Within LAK on r2SCAN geometries, a Ga atom (bonded to 4 O; to 5 O without the defect; 3.94 Å from the defect) at an O vacancy with one H 2.1 Å away (charge -1; as H on metal; the missing O was bonded to 3 Ga; the metals nearest to the vacant site are Ga at 1.5 Å, Ga at 1.7 Å, Ga at 2.5 Å, Ga at 3.5 Å and Zn at 3.5 Å) in non-crystalline Ga-Zn oxide of metal composition Ga:Zn = 5:1 (remark: such values missed their lab check; a learned potential made the glass; metals trap two of the electrons) is found to have a ⁷¹Ga quadrupolar coupling constant C_Q of 13.6 MHz.

Within LAK on r2SCAN geometries, a Ga atom (bonded to 4 O; 2.60 Å from the defect) at interstitial H (charge -1; as a hydroxyl; nearest metals Ga at 2.4 Å, Ga at 2.5 Å, Ga at 2.6 Å, Ga at 2.6 Å and In at 2.8 Å) in amorphous In-Ga oxide (In:Ga = 1:2) (remark: such values missed their lab check; a learned potential made the glass; metals trap two of the electrons, and in HSE06 such forms are almost never as stable as charge +1; includes a lasting rearrangement of the glass) is found to have a ⁷¹Ga quadrupolar coupling constant C_Q of -23.1 MHz.